DFT results

CsSrH3 in Pm-3m, -1% uniaxial strain along [001] by GGA-PBEsol => E(ε) − E(0) 0.374 meV per atom, longitudinal stress in uniaxial tension (+) or compression (−) -0.480 GPa
Cr3Ta2C2N3 in P3m1, fixed Ta2Mo3C2N3 cell by vdW-DF3-opt2 => density of states N(E) averaged over approximately EF ± 0.2 eV 0.345 states/eV per atom
ZnLiNaO2 in P3m1, uniaxially strained by -2.4% along [0001] by LDA => theoretical smallest direct gap 1.886 eV
Ir2FeCr in Pmmm by GGA-PBEsol (remark: doubtful: it relaxed to a cell whose proportions differ from the given one's by over 8%) => density of states N(E) averaged over approximately EF ± 0.2 eV 0.999 states/eV per atom, mean carrier speed at the Fermi energy 3.401 10⁵ m/s, spin polarisation near the Fermi level -0.15 %, Voigt–Reuss–Hill shear modulus 173.6 GPa, E_VRH 431.0 GPa, maximum atom-resolved spin moment 2.303 μ_B
Ba4Ta2O9 in P63/m, +2.4% uniaxial strain along [1-100], other dimensions held by HSE06 => theoretical electronic band gap 5.56 eV
GaBN2 in P-4m2 by GGA-PBEsol => static dielectric constant ε0 10.7
Ni6AgCo in P2/m by HSE06 (remark: doubtful: the cell isn't fully relaxed) => magnetic moment per atom 0.89 Bohr magnetons per atom
GaZnAu6 in Cmmm, strained +0.75% in shear between [010] and [100] by BLYP => density of states N(E) averaged over approximately EF ± 0.2 eV 0.289 states/eV per atom
alpha-krypton difluoride in I4/mmm by rev-vdW-DF2 => CBM effective mass 1.07 m₀
Ni2AlRu6Nb3 in Immm, fixed Nb3Ru6Ti2Al cell by r2SCAN+rVV10 => theoretical electronic band gap 0.00 eV
MoZr2Si2 in C2/m by GGA-PBEsol => lowest zone-centre optic mode frequency (negative when imaginary) 110.6 cm⁻¹
Cs6OSe2 in P-3m1 by RS-DDH => theoretical smallest direct gap 3.393 eV